When a slab model of the (010) surface of barium disilicide (roughly 8 Å in thickness, outermost Ba sites occupied by Sr) is calculated with r2SCAN meta-GGA, the density of states within about 0.2 eV of the Fermi energy is 0.504 states/eV per atom.

When a (1 0 0)-oriented surface of Pt3LaSb (I4mm, tetragonal) (film 12.5 angstroms in thickness) is calculated with DFT (PBEsol), the γ_surf is 1.2 J/m2.

We ran vdW-DF on a slab model of the (100) surface of AuTi (roughly 14 Å in thickness, outermost Au sites occupied by Ag) and found that its density of states within about 0.2 eV of the Fermi energy is 1.139 states/eV per atom, its spin polarization near the Fermi level is 0.65 % and its largest on-site spin moment is 1.094 μB.

We ran r2SCAN meta-GGA on In6Zr5Y (Immm, orthorhombic) and found that its formation energy per atom is -0.4 eV atom⁻¹.

We ran HSE06 hybrid DFT on a (0 1 0)-oriented surface of ordered Ge0.75Si0.25C (Cm, monoclinic) (film 9.8 angstroms in thickness) (remark: doubtful: it includes the strain energy of another functional's geometry) and found that its γ_surf is 1.1 J/m2.

We ran r2SCAN meta-GGA on In2TaTi3C2 (P3m1, trigonal) and found that its V/N is 15 Å^3/atom.

When AgAu5 (P4/mmm, tetragonal) is calculated with MS-B86bl, the density of states within about 0.4 eV of the Fermi energy is 0.300 states/eV per atom.

We ran DFT-LDA on a (1 0 1)-oriented surface of Zn4PtY5 (P4/mmm, tetragonal) (film 13.8 angstroms in thickness) and found that its density of states within about 0.2 eV of the Fermi energy is 1.030 states/eV per atom.